DFT results

Calculations on the band of the bend of OH bonded to Si (mixed with the Si-O stretch of OH bonded to Si; the lower in wavenumber of 2 such; one mode per cell) at the reacting site before the step O-SiMe3* + AlMe2(OiPr) → O-AlMe(OiPr)* + SiMe4 (earlier: SiMe3(NMe2) binds at O-H and loses NMe2 as HNMe2) on Q³ α-cristobalite SiO2(101) surface (4.9 SiOH nm⁻²) (1.6 nm² cell) with GGA-PBEsol (remark: not checked against measurements; rough, from few k-points) yield an in-plane IR intensity per cell (x + y) of 170 km/mol.